Calculated properties

Ba2Ga7Sn in P-4m2
functional: DFT (LDA)
D(E) averaged from about 0.2 eV below to about 0.2 eV above EF: 0.290 states/eV per atom

Fr3RbK2Bi2 in P3m1
functional: DFT-PBEsol
D(E) averaged from about 0.2 eV below to about 0.2 eV above EF: 0.694 states/eV per atom

Ba2PtCu in R3m, -2.25% biaxial strain in the (0001) plane, other dimensions held
functional: MS1
D(E) averaged from about 0.2 eV below to about 0.2 eV above EF: 0.913 states/eV per atom
average Fermi velocity: 3.068 10⁵ m/s

MoRu5 in Cmmm, -2% biaxial strain in the (001) plane
functional: DFT (r2SCAN)
D(E) averaged from about 0.2 eV below to about 0.2 eV above EF: 1.026 states/eV per atom
total energy per atom referenced to zero strain: 16.14 meV atom⁻¹
average in-plane normal stress (+ tensile, − compressive): -9.396 GPa

Cu3Co4Ag in Cm, on the lattice of Ir3Co4Ag
functional: DFT-PBEsol
D(E) averaged from about 0.2 eV below to about 0.2 eV above EF: 0.803 states/eV per atom
spin polarization around the Fermi energy: -55.79 %
highest spin magnetic moment among all atomic sites: 1.752 Bohr magnetons

Pd4AuCuSn4 in Pm, +3.6% uniaxial strain along [010]
functional: DFT-PBEsol
D(E) averaged from about 0.2 eV below to about 0.2 eV above EF: 0.361 states/eV per atom
uniaxial tensile stress (negative in compression): 3.583 GPa

B2 CoFe, +0.8% uniaxial strain along [001]
functional: rVV10
D(E) averaged from about 0.2 eV below to about 0.2 eV above EF: 0.817 states/eV per atom
average Fermi velocity: 3.670 10⁵ m/s
spin polarization around the Fermi energy: -60.93 %
highest spin magnetic moment among all atomic sites: 2.786 Bohr magnetons
E_MCA (positive: easy axis, negative: easy plane): 0.012 meV atom⁻¹
magnetocrystalline anisotropy energy density (positive for an easy axis): 0.171 MJ/m³
experiment: unstrained Fe0.5Co0.5 (alloy): magnetic anisotropy constant = -0.0068 MJ/m³ (293 K, K1; composition in %); unstrained CoFe (Pm-3m): ordered moment = 2.9 μB (for Fe, ordered alloy, neutron diffraction and magnetometer)

UNTe in P4/nmm
functional: HSE06+D3(BJ)
D(E) averaged from about 0.2 eV below to about 0.2 eV above EF: 0.125 states/eV per atom
spin polarization around the Fermi energy: 87.10 %
highest spin magnetic moment among all atomic sites: 1.191 Bohr magnetons

HfZr3Sn2As2 in P3m1
functional: optB86b-vdW
D(E) averaged from about 0.2 eV below to about 0.2 eV above EF: 0.682 states/eV per atom

NiAgCu5 in R3m, +2% biaxial strain in the (0001) plane, other dimensions held
functional: DFT (r2SCAN)
D(E) averaged from about 0.2 eV below to about 0.2 eV above EF: 0.436 states/eV per atom
average in-plane normal stress (+ tensile, − compressive): 6.494 GPa

Mo2RhCo in P4/mmm
functional: BLYP
D(E) averaged from about 0.2 eV below to about 0.2 eV above EF: 0.586 states/eV per atom
average Fermi velocity: 5.833 10⁵ m/s

L12 VCo3, +3% biaxial strain in the (111) plane, other dimensions held
functional: SCAN
D(E) averaged from about 0.2 eV below to about 0.2 eV above EF: 0.646 states/eV per atom
average Fermi velocity: 2.972 10⁵ m/s

UFeAs2 in P4/nmm
functional: PBEsol+SOC
remark: doubtful
D(E) averaged from about 0.2 eV below to about 0.2 eV above EF: 1.465 states/eV per atom
highest spin magnetic moment among all atomic sites: 0.049 Bohr magnetons

WNb6 in C2/m
functional: DFT-PBEsol
D(E) averaged from about 0.2 eV below to about 0.2 eV above EF: 1.294 states/eV per atom

Ir3Sn4 in C2/m, -3.6% uniaxial strain along [100]
functional: DFT (r2SCAN)
D(E) averaged from about 0.2 eV below to about 0.2 eV above EF: 0.505 states/eV per atom
uniaxial tensile stress (negative in compression): -5.242 GPa

YSc2Pd3 in P4/mmm, -0.8% biaxial strain in the (001) plane
functional: DFT (r2SCAN)
D(E) averaged from about 0.2 eV below to about 0.2 eV above EF: 0.607 states/eV per atom
average in-plane normal stress (+ tensile, − compressive): -1.537 GPa

YbAu2 in Fd-3m
functional: DFT-PBEsol
remark: doubtful: two programs disagree under PBEsol
D(E) averaged from about 0.2 eV below to about 0.2 eV above EF: 0.517 states/eV per atom

Sc2InS in R-3m, -1.5% uniaxial strain along [1-100]
functional: r²SCAN+D3(BJ)-ATM
D(E) averaged from about 0.2 eV below to about 0.2 eV above EF: 0.481 states/eV per atom
average Fermi velocity: 4.157 10⁵ m/s
total energy per atom referenced to zero strain: 1.394 meV atom⁻¹
uniaxial tensile stress (negative in compression): -1.533 GPa

PtCd7 in Fm-3m
functional: TM
D(E) averaged from about 0.2 eV below to about 0.2 eV above EF: 0.287 states/eV per atom

Bi in Pnma, started as Pnma
functional: DFT-PBEsol
remark: doubtful: the k-mesh, or the interpolation on it, may be too coarse
D(E) averaged from about 0.2 eV below to about 0.2 eV above EF: 0.449 states/eV per atom
average Fermi velocity: 6.068 10⁵ m/s

L12 Cu3Au in Pm-3m
functional: hybrid DFT (HSE06)
D(E) averaged from about 0.2 eV below to about 0.2 eV above EF: 0.228 states/eV per atom

CuAlSeTe in R3m
functional: DFT-PBEsol
D(E) averaged from about 0.2 eV below to about 0.2 eV above EF: 0.232 states/eV per atom
average Fermi velocity: 3.497 10⁵ m/s

Hf5TaVC3 in P3m1, at 3 GPa
functional: vdW-DF2
D(E) averaged from about 0.2 eV below to about 0.2 eV above EF: 0.620 states/eV per atom
spin polarization around the Fermi energy: -7.25 %
highest spin magnetic moment among all atomic sites: 0.905 Bohr magnetons

1T-VTe2, -1.5% biaxial strain in the (0001) plane
functional: r²SCAN+rVV10
D(E) averaged from about 0.2 eV below to about 0.2 eV above EF: 0.676 states/eV per atom
average Fermi velocity: 2.297 10⁵ m/s
spin polarization around the Fermi energy: 74.78 %
highest spin magnetic moment among all atomic sites: 1.599 Bohr magnetons

Fe5Al3 in Cmmm, +0.75% uniaxial strain along [001]
functional: WC
D(E) averaged from about 0.2 eV below to about 0.2 eV above EF: 0.937 states/eV per atom
spin polarization around the Fermi energy: -34.63 %
highest spin magnetic moment among all atomic sites: 1.984 Bohr magnetons

Ti2CoAl3 in R-3m
functional: DFT (r2SCAN)
D(E) averaged from about 0.2 eV below to about 0.2 eV above EF: 0.861 states/eV per atom

Co3Ni in P-6m2, +0.5% biaxial strain in the (0001) plane
functional: DFT (LDA)
D(E) averaged from about 0.2 eV below to about 0.2 eV above EF: 1.002 states/eV per atom
average Fermi velocity: 2.931 10⁵ m/s
spin polarization around the Fermi energy: -60.55 %
highest spin magnetic moment among all atomic sites: 1.526 Bohr magnetons
total energy per atom referenced to zero strain: 0.817 meV atom⁻¹
average in-plane normal stress (+ tensile, − compressive): 2.449 GPa

Pd3In in Pm-3m
functional: DFT (LDA)
D(E) averaged from about 0.2 eV below to about 0.2 eV above EF: 0.854 states/eV per atom
average Fermi velocity: 3.406 10⁵ m/s

Pu in Fddd, +2.4% biaxial strain in the (010) plane
functional: HISS
remark: doubtful: it relaxed to a cell whose proportions differ from the given one's by over 8%
D(E) averaged from about 0.2 eV below to about 0.2 eV above EF: 0.370 states/eV per atom
average Fermi velocity: 3.306 10⁵ m/s
total energy per atom referenced to zero strain: 34.39 meV atom⁻¹
average in-plane normal stress (+ tensile, − compressive): 13.17 GPa

ScHfIrCo in F-43m
functional: vdW-DF
D(E) averaged from about 0.2 eV below to about 0.2 eV above EF: 0.615 states/eV per atom
average Fermi velocity: 3.723 10⁵ m/s
spin polarization around the Fermi energy: 7.10 %
highest spin magnetic moment among all atomic sites: 0.860 Bohr magnetons

NiAuCo3In in P-6m2
functional: DFT (LDA)
D(E) averaged from about 0.2 eV below to about 0.2 eV above EF: 1.443 states/eV per atom
spin polarization around the Fermi energy: -68.38 %
highest spin magnetic moment among all atomic sites: 1.576 Bohr magnetons

TiTa2W5 in Pm
functional: MS-PBEl
D(E) averaged from about 0.2 eV below to about 0.2 eV above EF: 0.811 states/eV per atom